Nb<sub>2</sub>AsP in P-6m2 by r2SCAN => density of states within about 0.2 eV of the Fermi energy 0.203 states/eV per atom, average band velocity magnitude at E<sub>F</sub> 3.398 10⁵ m/s
YPbPS in P4/mmm, +2.4% biaxial strain in (001), no Poisson relaxation by AM05 => density of states within about 0.2 eV of the Fermi energy 0.072 states/eV per atom
PbCdSSe in Amm2 by LDA => density of states within about 0.2 eV of the Fermi energy 0.149 states/eV per atom
zirconium digermanide in Cmcm, uniaxially strained by +2.4% along [100] by PBEsol => density of states within about 0.2 eV of the Fermi energy 0.266 states/eV per atom, strain energy E<sub>s</sub> 4.842 meV atom⁻¹, σ<sub>uniaxial</sub> (tensile > 0) 3.729 GPa